1. a-InGaO (In:Ga = 3:1), Ga atom (neighbours O at 1.81, 1.85 and 1.86 Å; H at 1.64 Å; nearest metal In at 3.07 Å; 1.63 Å from the defect) at an O vacancy holding one H (charge -1; as H on metal; the missing O was bonded to 3 In and 1 Ga; nearest metals Ga at 1.6 Å, In at 2.3 Å, In at 2.6 Å, In at 3.0 Å and In at 3.6 Å): HSE06 on r2SCAN geometries (remark: such values missed their lab check; a learned potential made the glass; it may ionize in a larger cell; metals trap two of the electrons, and in HSE06 such forms are almost never as stable as charge +1) C_Q(⁷¹Ga) -11.2 MHz, η<sub>Q</sub> 0.64